| Formula | Case | Functional | sum of Al atomic spin populations [electrons] | sum of O atomic spin populations [electrons] | sum of Rh atomic spin populations [electrons] |
|---|---|---|---|---|---|
| alpha-Al₂O₃ | rhodium-for-aluminum substitution (Rh(Al)), charge -2, spin 1, about C3 symmetry | PBEsol on HSE06 geometries | 0.01 | 0.46 | 1.53 |